DFT results

Y2Hf2N3 [R-3m]; DFT-r2SCAN; energy of formation -1.61 eV per atom
AgCd2InS4 [Cm]; r2SCAN+rVV10; energy of formation -0.65 eV per atom
SrNb8O14 [Pbam], interstitial Li; DFT-r2SCAN; volume that one added Li atom takes up 5.8 Å³; change of the cell's net moment with one Li atom added 0.00 μB
LaCoGeN [P4/nmm]; DFT-r2SCAN (remark: the magnetic order is undecided); net moment 0.12 μB per atom
LuScIr2 [P4/mmm]; DFT-r2SCAN; volume 17.6 Å³ per atom
MgZrPt6 [P4/mmm], neutral V_Mg center; DFT-r2SCAN; change of the net moment by a vacancy 0.00 μB
MgHg3Se4 [P-43m], interstitial Na; the study of a defect (r2SCAN+rVV10, against HSE06's band edges); defect's formation energy in mid-gap, under the growth that favours it -0.11 eV; interstitial's formation energy in mid-gap, from its element -1.89 eV
K3Ca2SbO6 [C2/m]; r2SCAN+rVV10; bulk modulus 83 GPa
SrCaPb [Pnma], (112) facet; DFT-r2SCAN; surface energy 0.69 J/m²
CuGaGeTe4 [I-4]; DFT-r2SCAN; density 5.74 g/cm³; energy above competing phases -6 meV/atom; cohesive energy 3.04 eV/atom
HoTi2Al4 [I4/mmm], (110) facet; DFT-r2SCAN; adsorption energy of H by r2SCAN -0.84 eV; adsorption energy of OH by r2SCAN -2.284 eV; adsorption energy of H less that of OH by r2SCAN 1.44 eV
Ga2GeO5 [P-1]; r2SCAN+rVV10; bulk modulus 161 GPa